First-principles data

Task: estimate the r²SCAN+rVV10 result for the band of the bend of OH bonded to Si (mixed with the Si-O stretch of OH bonded to Si; motion of the slab's own bonds; the 3rd highest in wavenumber of 3 such; 2 modes per cell) at the reacting site before the step Hf-O-H* + TiCl4 → Hf-O-TiCl3* + HCl (earlier: HfCl4 binds at O-H and loses Cl as HCl, then H2O replaces the grafted group's Cl with OH, releasing HCl (three times)) on α-cristobalite SiO2(101) with 4.9 single silanols per nm² (1.6 nm² cell).
Answer: share of the named motion in the band 48 %